DFT results

Formula; Space group; Case; Functional; Volume [Å³/atom]
La₂MnPdSi₂; P2₁/c; -; DFT (PBE); 22
LuSi₂NbO₈; I-4m2; (001) biaxial strain, ε = -1.5%; DFT-LDA; 10
Hg₂SeTe; R3m; +1% [0001] uniaxial strain; PBE+D3; 33
LaScNiO4; I4mm; at 6 GPa; MACE-MPA-0 (machine-learned potential); 12